PBEsol on r2SCAN+rVV10 geometries gives a free-standing cubic (P-43m) HfO2(111) slab with 5 cation layers (in-plane lattice relaxed, with areas as cut, bare, held to its symmetry) (remark: not checked against measurements) an energy of the crystal that it was cut from relative to the bulk monoclinic (P21/c) phase of 155.8 meV per cation. a mean-field microkinetic model on rev-vdW-DF2 (worse than guessing on published processes) predicts that thermal ALD of Mo on Mo(110) from MoH2(EtCp)2, then chd (doses: 10 Pa for 2 s then 100 Pa for 10 s, with 5 s purges, chd: 1,3-cyclohexadiene) (remark: this model missed its lab check; the precursor already loosens a ligand as it lands; the model has no sink for the precursor's carbon, so any that stays limits growth; no growth of Mo, with solid C favoured; that may be false, as this functional puts deposition too far uphill) has a net Mo growth per cycle (300 °C) of 0.00 atoms/nm² and a net Mo growth per cycle (400 °C) of 0.00 atoms/nm². optB88-vdW//rev-vdW-DF2 predicts that the dissociation of adsorbed SiH into adsorbed H and Si on Si-terminated tetragonal MoSi2(112) (remark: the same calculation in rev-vdW-DF2 missed its lab check; the surface itself rearranges; the saddle is mainly another motion than the bond's breaking) has an activation barrier from the adsorbed reactant of 0.46 eV. HSE06 on r2SCAN geometries gives an O atom (bonded to 3 Ga at 1.86 to 1.95 Å) in amorphous Ga2O3 (defect-free, melt-quenched sample 3) (remark: such values missed their lab check; a learned potential made the glass) a quadrupole coupling C_Q of ¹⁷O of 5.08 MHz.